## iron silicide Fe3Si (space group Pm-3n)
r²SCAN results
bulk modulus: 178 GPa

## Fe4Pd (space group I4/mmm)
r²SCAN results
bulk modulus: 177 GPa

## aluminum vanadium nitride AlV3N4 (space group P63/mmc)
r²SCAN results
bulk modulus: 334 GPa

## silver mercury gallium telluride AgHg2GaTe4 (space group I-42m)
r2SCAN+rVV10 results
bulk modulus: 46 GPa

## bismuth chromium oxide BiCrO4 (space group I41md)
r2SCAN+U results
bulk modulus: 181 GPa

## HI2O5F (space group P1)
r2SCAN+rVV10 results
bulk modulus: 22 GPa

## zirconium niobium manganese silicide ZrNb3Mn4Si4 (space group Pm)
r²SCAN results
bulk modulus: 156 GPa

## BeB2C4 (space group Cm)
r²SCAN results
bulk modulus: 183 GPa